First-principles data

Formula & System & Functional & Remark & log10 of the rate constant from the adsorbed state in s⁻¹ at 250 °C \\
\hline
SiOCH, modeled as methylated amorphous SiO₂ with 2.8 Si-CH₃ and 1.4 OH per nm² & reaction C-H* + RuO4 → C-(RuO4·H)* at a full inhibitor layer of butanoic acid (bound by nPrCOOH + OH* → C4H7O2* + H2O; 0.7 per nm²), 1.45 nm² surface unit cell, gas-phase pressure of 10 Pa & transition-state theory on optB88-vdW//r²SCAN+rVV10 & not checked against measurements; one patch of a glass that a learned potential made; the slab may have a lower form; with estimated vibrations & 1.1 \\
amorphous Si₃N₄ film surface with NH₂ and NH site densities of 4.3 and 4.3 nm⁻², respectively & reaction N-H* + Ru(EtCp)2 → N-Ru(EtCp)* + EtCpH (Ru(EtCp)2 = bis(ethylcyclopentadienyl)ruthenium) at a full inhibitor layer of butyltrihydroxysilane (bound by Si(nBu)(OH)3 + NH2* → SiC4H11O3* + NH3; 3.4 per nm²), 1.16 nm² surface unit cell, gas-phase pressure of 10 Pa & transition-state theory on ωB97M-V//r²SCAN+rVV10 & not checked against measurements; from a constrained structure, not a true saddle; its edge-sharing tetrahedra may be unusually reactive; one patch of a glass that a learned potential made; the slab has a lower form; with estimated vibrations & -51.2 \\
amorphous HfO₂ with 6.7 OH/nm² & reaction Ru(EtCp)2 → Ru(EtCp)* + EtCp* (Ru(EtCp)2 = bis(ethylcyclopentadienyl)ruthenium), 1.19 nm² surface unit cell, gas-phase pressure of 10 Pa & transition-state theory on rev-vdW-DF2//r²SCAN+rVV10 & this method missed its lab check on sticking probabilities; crowded by its periodic images; one patch of a glass that a learned potential made; the saddle may be that of another motion; with estimated vibrations & -19.6 \\
amorphous Al2O3 with 7.2 OH per nm² & reaction FC6H4NH2 → C6H5FN* + H* (by N-H scission), 1.11 nm² cell, gas at 10 Pa & transition-state theory on HSE06-D3(BJ)//r²SCAN+rVV10 & r2SCAN+rVV10 missed its lab check on sticking probabilities; one patch of a glass that a learned potential made; the slab has a lower form; with estimated vibrations & 1.4 \\
clean ruthenium (0001) surface & reaction [C2H3N3]* + Ru(tmm)(CO)3 → [C2H3N3]Ru(tmm)(CO)2* + CO (Ru(tmm)(CO)3 = tricarbonyl(trimethylenemethane)ruthenium) at a full inhibitor layer of 1,2,4-triazole (bound by triazole → C2H3N3*; 3.8 per nm²), 1.57 nm² surface unit cell, gas-phase pressure of 10 Pa & transition-state theory on rev-vdW-DF2//r²SCAN+rVV10 & not checked against measurements; from a constrained structure, not a true saddle; with estimated vibrations & -3.5 \\